Calculated properties

Ti2Sn3S10 (P-3m1) was studied in r²SCAN+D3(BJ), where its volume equals 21.5 Å³/atom.